First-principles data

| Compound | Symmetry | Case | Functional | Remark | Result |
|---|---|---|---|---|---|
| bromellite (BeO) | - | arsenic in an interstitial position (As_i), charge state +3, free-carrier scattering neglected, defect concentration 1 × 10²⁰ cm⁻³ | PBEsol (partly with r²SCAN force constants) + T-matrix and Boltzmann transport | the same calculation in r2SCAN missed its lab check on dopants that give free carriers; the defect's scattering is probably a little low | average phonon-defect scattering rate at 3 THz 26 ns⁻¹; average phonon-defect scattering rate at 4 THz 520 ns⁻¹; average phonon-defect scattering rate at 6 THz 170 ns⁻¹; average phonon-defect scattering rate at 8 THz 250 ns⁻¹; average phonon-defect scattering rate at 12 THz 260 ns⁻¹; average phonon-defect scattering rate at 16 THz 300 ns⁻¹ |
| CH3OH(ads) → CH2OH(ads) + H(ads) on acetylacetonate-covered Ir(111) (1.9 ligands/nm²) | - | 1.61 nm² cell, acac: acetylacetonate | r²SCAN+rVV10//rev-vdW-DF2 | the same calculation in rev-vdW-DF2 missed its lab check on clean surfaces' barriers; the clean surface's cell may differ in width | difference in gas-referenced transition-state energy between the covered and clean surfaces (covered − clean) -0.15 eV |
| monoclinic O2Zr | - | niobium substitutional on zirconium next to a strontium substitutional on zirconium (Nb_Zr–Sr_Zr), charge 0, spin 1/2, about C1 symmetry, nucleus: Zr with 7 O at 1.98 to 2.49 Å, 2.1 Å from the atom with the most spin | PBEsol on HSE06 geometries | this charge is never the stable one | e²qQ/h (⁹¹Zr) -52.0 MHz; Voronoi spin population of the atom -0.010 electrons |
| wurtzite AlN | - | hafnium substitutional on aluminum next to a zinc substitutional on aluminum (Hf_Al–Zn_Al), lowest-energy configuration for each charge state | HSE06 hybrid DFT | not checked against measurements | thermodynamic transition level ε(+1/0) relative to the valence band maximum at a hydrostatic volumetric strain of -1.5% 0.398 eV; thermodynamic transition level ε(+1/0) relative to the valence band maximum at a hydrostatic volumetric strain of +1.5% 0.411 eV; Fermi level above E_V at which the stable charge state changes between +1 and 0, with -2% biaxial strain in the (001) plane 0.462 eV; Fermi level above E_V at which the stable charge state changes between +1 and 0, with +2% biaxial strain in the (001) plane 0.328 eV; thermodynamic transition level (+1/0) relative to the valence band maximum, uniaxial stress along [100] giving -1% strain, energetically preferred orientation 0.418 eV; thermodynamic transition level (+1/0) relative to the valence band maximum, uniaxial stress along [100] giving +1% strain, energetically preferred orientation 0.389 eV |
| aqueous cleavage of the Ti-N bond of Ti(NH2)3-NHTi(NH2)3 (a cluster model of a nitrogen-rich nitride of Ti) by acid hydrolysis with H3O⁺ | - | hydrolysis in 1 M etchant with 3 extra explicit solvent waters | r²SCAN-D4/SMD//B3LYP-D4 | this method missed its lab check; the change with temperature is unreliable; the metal has fewer neighbors than in many solids, so may react far more easily than its film; the metal may hold too few waters; ωB97M-V's barriers on metals are below measured ones; forms with a further bridge, which can be much lower, were left out | log10(k_Eyring/s⁻¹) per bond at 80 °C with 1 mol/L etchant 7.2; log10(k_Eyring/s⁻¹) per bond at 160 °C with 1 mol/L etchant 8.2 |
| monoclinic HfO2 | P21/c | interstitial Fe, net spin 4 μB at charge +2 and 3 μB at charge +1 | r2SCAN meta-GGA | the spin is unsure; a lower electronic state was found; the host also self-traps holes; such barriers missed their lab check, and real ones can be far lower | classical barrier for hole capture at charge state +1 (configuration-coordinate diagram) 0.81 eV; Marcus-theory energy barrier to hole capture, initial charge +1 0.82 eV |
| Si2N2O | Cmc21 | Co on Si's site, charge -2, spin 3/2, about C1 symmetry, nucleus: Si with 1 O at 1.56 Å and 3 N at 1.74 to 1.75 Å, 3.13 Å from the atom with the most spin | PBEsol on HSE06 geometries | the isotropic part lacks core polarization | ²⁹Si isotropic hyperfine coupling constant -6.73 MHz; axial component b of the ²⁹Si hyperfine tensor (A∥ = a + 2b) -0.63 MHz |
| CF2 on Co(0001) with every fcc hollow filled by H | - | coverage 1.19 × 10¹⁴ cm⁻², molecular state | rev-vdW-DF2 | not checked against measurements; at best metastable, as a reacted form is lower in r2SCAN+rVV10 | electronic adsorption energy ΔE_ads, exothermic negative -1.39 eV |
| amorphous Al2O3 with 7.2 OH per nm² | - | C atom (in a molecule with no bond to the surface; bonded to 2 F and 2 C; one of 4 alike) of intact adsorbed octafluorocyclobutane, coverage 0.90 per nm² | r²SCAN+rVV10 | one small patch, and a learned potential made the glass; the surface is metastable, as it has a lower form; a bond of the surface opens | smallest bonded C–F distance 1.33 Å; C-F bond length (max) 1.35 Å; interatomic distance between bonded C atoms 1.57 Å; Δz above the uppermost heavy atom of the adsorbate-free surface 1.7 Å |
| hydroxylated hexagonal La2O3(0001) surface with 10.0 OH/nm² | - | band of the bend of OH bonded to three La (mixed with the bend of OH bonded to two La; the 2nd highest in wavenumber of 3 such; 2 modes per cell) at the reacting site before the step O-H* + MoO2Cl2 → O-MoO2Cl* + HCl, simulation cell of 1.2 nm² | r²SCAN+rVV10 | not checked against measurements; one of several forms of this termination | integrated IR absorption intensity per cell, polarised along the surface normal 29 km/mol |
| gas-phase dissociation Cr(CO)4(CNMe)⁺ → Cr(CO)4⁺ + CNMe | - | CNMe: methyl isocyanide | ωB97M-V//ωB97X-D3(BJ) | not checked against measurements; far from the other functionals; the double hybrid and the other functionals disagree; a ground state's spin is unsure | energy change on dissociation at 0 K 1.46 eV |
| clean InAs(110) surface | - | etch step CH3F(g) → CH3 (on 1 As) + F (on 1 In) (CH3F breaking its C-F bond), in-plane cell area of 1.57 nm² | transition-state theory on rev-vdW-DF2//r²SCAN+rVV10 | not checked against measurements | base-10 logarithm of the reaction rate in s⁻¹ per unoccupied site, starting from the gaseous reactant at 1 Torr and 25 °C -3.5; base-10 logarithm of the reaction rate in s⁻¹ per unoccupied site, starting from the gaseous reactant at 1 Torr and 250 °C -1.2; base-10 logarithm of the reaction rate in s⁻¹ per unoccupied site, starting from the gaseous reactant at 1 Torr and 600 °C 0.3; log10 of the forward rate constant (s⁻¹) at 25 °C, starting from the adsorbed reactant 0.8; log10 of the forward rate constant (s⁻¹) at 250 °C, starting from the adsorbed reactant 5.1; log10 of the forward rate constant (s⁻¹) at 600 °C, starting from the adsorbed reactant 7.4 |
| bulk CaF2 | Fm-3m | etch reaction CaF2(s) + 2 HCOOH(g) → Ca(HCOO)2(g) + 2 HF(g) | rev-vdW-DF2//r²SCAN+rVV10 | only r2SCAN+rVV10 has a lab check's verdict | ΔE_rxn per atom removed (overall reaction) 3.43 eV |
| chd(ads) → cyclo[CH2CHCHCHCHCH](ads) + H(ads) on F-precovered Rh(111) (9.9 F per nm²) | - | 1.01 nm² cell, chd: 1,3-cyclohexadiene | harmonic transition-state theory on r²SCAN+rVV10//rev-vdW-DF2 | the same calculation in rev-vdW-DF2 missed its lab check on clean surfaces' barriers; any barrier to entering the layer is left out; the slab's lower magnetic state isn't used; may be too fast, as any rise to the separated fragments isn't counted | log10 of the unblocked reaction probability per gas-surface encounter at 300 °C (no blocking by the layer) 0.0 |
| Al3Hf | I4/mmm | tetragonal D0_22, Hf excess of 0.2 at.% | PBEsol + dilute-defect thermodynamics | the same calculation in r2SCAN missed its lab check on diffusion in compounds | effective diffusion activation energy, Al vacancy mechanism, c direction, 300 °C, including vacancy formation and migration 3.13 eV; effective activation energy for diffusion along c via the Al antisite-vacancy pair at 300 °C (formation + migration) 9.95 eV; effective activation energy for diffusion along c via the Hf antisite-vacancy pair at 300 °C (formation + migration) 3.32 eV; effective activation energy of Al interstitial diffusion along the c axis at 300 °C (formation + migration) 2.73 eV |
| Q³ α-cristobalite SiO2(101) surface (4.9 SiOH nm⁻²) | - | band of the O-H stretch of weakly hydrogen-bonded OH bonded to Si (the lower in wavenumber of 2 such; one mode per cell) at the reacting site before the step O-H* + Ir(MeCp)(chd) → O-Ir(chd)* + MeCpH (chd = 1,3-cyclohexadiene), simulation cell of 1.6 nm² | DFT (PBEsol) | - | mean bond length ⟨r⟩ of the stretching bonds 0.984 Å |